Computed values

Within r2SCAN, orthorhombic CsIO3 [Pmn2_1, no. 31] is found to have a powder d of 4.53 pm/V, a largest d with pump and harmonic polarised alike of 7.52 pm/V and a Miller ratio of 0.431 pm/V.
Within r2SCAN, InNb3(PO4)6 [R3] is found to have a powder d of 1.59 pm/V, a largest d with pump and harmonic polarised alike of 2.18 pm/V and a Miller ratio of 0.138 pm/V.
InAlSnF6 [Cm] was studied in r2SCAN, where its powder d equals 2.34 pm/V, its largest d with pump and harmonic polarised alike equals 4.48 pm/V and its Miller ratio equals 0.260 pm/V.
Within r2SCAN, Be2SnGeAs4 [I-4] is found to have a powder d of 45.1 pm/V, a largest d with pump and harmonic polarised alike of 61.6 pm/V and a Miller ratio of 0.040 pm/V.